Computed values

r²SCAN+U predicts that K3CuPd2F9 (C2/m) has a ΔEf of -2.22 eV/atom.

DFT (r2SCAN) gives PuCr4S8 (#166) a ΔEf of -1.19 eV/atom.

DFT (r2SCAN) gives SnRh2La6 (#12) a ΔEf of -0.59 eV/atom.

r²SCAN+rVV10 predicts that Cs3YU2Se6 (C2/m) has a ΔEf of -1.76 eV/atom.